formula  system  method  remark  O K-edge XAS onset shift vs. the same atom in the defect-free structure [eV]  O K-edge XAS centroid shift vs. the same atom in the defect-free structure [eV]
amorphous In-Zn mixed oxide with a molar In-to-Zn ratio of 5:1  O atom (neighbours In at 1.99 Å (which has 4 O), In at 2.15 Å (5 O), In at 2.21 Å (5 O); 1.94 Å from the defect) at an O vacancy (charge +2; the missing O was bonded to 3 In; nearest metals In at 1.9 Å, In at 2.0 Å, In at 2.2 Å, In at 3.7 Å and In at 3.9 Å)  LAK with a full core hole on r2SCAN geometries  such values missed their lab check; a learned potential made the glass  -1.09  -0.31
amorphous In-Ga oxide (In:Ga = 1:5)  O atom (neighbours Ga at 1.80 Å (which has 4 O), Ga at 1.82 Å (3 O); 2.64 Å from the defect) at an O vacancy (charge 0; the missing O was bonded to 1 In and 2 Ga; nearest metals Ga at 1.3 Å, Ga at 1.8 Å, In at 2.4 Å, Ga at 3.3 Å and Ga at 3.6 Å)  LAK with a full core hole on r2SCAN geometries  such values missed their lab check; a learned potential made the glass  -1.09  -0.18
amorphous In-Zn oxide (In:Zn = 1:2)  O atom (of a hydroxyl; neighbours Zn at 2.04 Å (which has 4 O), In at 2.16 Å (6 O), Zn at 2.20 Å (5 O); H at 0.974 Å; 0.97 Å from the defect) at interstitial H (charge +1; as a hydroxyl; nearest metals Zn at 2.4 Å, Zn at 2.5 Å, Zn at 2.5 Å, In at 2.6 Å and Zn at 2.6 Å)  r2SCAN with a full core hole  such values missed their lab check; a learned potential made the glass  2.04  0.94
amorphous Ga-Zn oxide (Ga:Zn = 2:1)  O atom (of a hydroxyl; neighbours Ga at 1.93 Å (which has 5 O), Zn at 2.08 Å (5 O), Zn at 2.16 Å (5 O); H at 0.973 Å; 0.97 Å from the defect) at interstitial H (charge +1; as a hydroxyl; nearest metals Zn at 2.4 Å, Ga at 2.4 Å, Ga at 2.5 Å, Zn at 2.6 Å and Ga at 2.7 Å)  r2SCAN with a full core hole  such values missed their lab check; a learned potential made the glass  2.11  0.65
amorphous In-Ga mixed oxide with a molar In-to-Ga ratio of 2:1  O atom (of a hydroxyl; neighbours In at 2.17 Å (which has 6 O), In at 2.19 Å (6 O), In at 2.24 Å (6 O); H at 1.013 Å; 1.01 Å from the defect) at interstitial H (charge +1; as a hydroxyl; nearest metals In at 2.4 Å, In at 2.6 Å, In at 2.7 Å, In at 2.7 Å and Ga at 2.9 Å)  LAK with a full core hole on r2SCAN geometries  such values missed their lab check; a learned potential made the glass  2.13  1.12
amorphous Ga-Zn mixed oxide with a molar Ga-to-Zn ratio of 5:1  O atom (neighbours Ga at 1.89 Å (which has 4 O), Ga at 1.93 Å (4 O), Ga at 1.94 Å (4 O); 2.22 Å from the defect) at an O vacancy (charge +2; the missing O was bonded to 3 Ga; nearest metals Ga at 2.2 Å, Ga at 2.3 Å, Ga at 2.4 Å, Ga at 2.9 Å and Ga at 3.3 Å)  LAK with a full core hole on r2SCAN geometries  such values missed their lab check; a learned potential made the glass  0.28  -0.47
In-Ga-Zn oxide (amorphous, 1:1:2 metal atomic ratio)  O atom (neighbours Ga at 1.85 Å (which has 4 O), Zn at 1.90 Å (4 O), Ga at 1.93 Å (3 O); 3.07 Å from the defect) at an O vacancy (charge 0; the missing O was bonded to 1 Ga and 2 Zn; nearest metals Zn at 1.6 Å, Ga at 1.6 Å, Zn at 2.1 Å, Zn at 3.3 Å and Ga at 3.3 Å)  r2SCAN with half a core hole  such values missed their lab check; a learned potential made the glass; includes a lasting rearrangement of the glass  -0.62  -0.08
amorphous In-Ga mixed oxide with a molar In-to-Ga ratio of 1:2  O atom (neighbours Ga at 1.86 Å (which has 4 O), Ga at 1.88 Å (4 O), In at 2.10 Å (6 O); 2.23 Å from the defect) at an O vacancy (charge 0; the missing O was bonded to 3 In and 1 Ga; nearest metals In at 1.7 Å, Ga at 2.1 Å, In at 2.3 Å, In at 2.4 Å and Ga at 3.0 Å)  r2SCAN with half a core hole  such values missed their lab check; a learned potential made the glass  -0.54  -0.12
In-Ga-Zn oxide (amorphous, 2:1:3 metal atomic ratio)  O atom (of a hydroxyl; neighbours In at 2.12 Å (which has 5 O), Zn at 2.24 Å (5 O), In at 2.28 Å (6 O); H at 1.009 Å; 1.01 Å from the defect) at interstitial H (charge +1; as a hydroxyl; nearest metals Zn at 2.5 Å, In at 2.7 Å, In at 2.7 Å, In at 2.7 Å and Zn at 2.9 Å)  r2SCAN with half a core hole  such values missed their lab check; a learned potential made the glass; includes a lasting rearrangement of the glass  1.83  1.69
amorphous In-Zn oxide (In:Zn = 2:1)  O atom (neighbours Zn at 1.92 Å (which has 4 O), In at 2.05 Å (5 O), In at 2.12 Å (5 O); 2.5 Å from the defect) at an O vacancy (charge +2; the missing O was bonded to 3 In and 1 Zn; nearest metals In at 2.3 Å, In at 2.5 Å, In at 2.6 Å, In at 2.8 Å and Zn at 2.9 Å)  LAK with a full core hole on r2SCAN geometries  such values missed their lab check; a learned potential made the glass; includes a lasting rearrangement of the glass  -0.34  -0.01
In-Ga-Zn oxide (amorphous, 3:2:1 metal atomic ratio)  O atom (neighbours In at 2.13 Å (which has 5 O), In at 2.29 Å (5 O), In at 2.32 Å (6 O), In at 2.33 Å (5 O); 2.4 Å from the defect) at an O vacancy (charge 0; the missing O was bonded to 3 In; nearest metals In at 1.9 Å, In at 1.9 Å, In at 2.5 Å, In at 3.0 Å and Ga at 3.4 Å)  r2SCAN with half a core hole  such values missed their lab check; a learned potential made the glass  -0.42  -0.53
amorphous Ga-Zn mixed oxide with a molar Ga-to-Zn ratio of 1:1  O atom (neighbours Ga at 1.88 Å (which has 4 O), Ga at 1.91 Å (4 O), Zn at 1.91 Å (3 O); 2.35 Å from the defect) at an O vacancy (charge +2; the missing O was bonded to 1 Ga and 3 Zn; nearest metals Ga at 2.1 Å, Zn at 2.2 Å, Zn at 2.3 Å, Zn at 2.4 Å and Zn at 3.7 Å)  r2SCAN with a full core hole  such values missed their lab check; a learned potential made the glass  0.17  0.11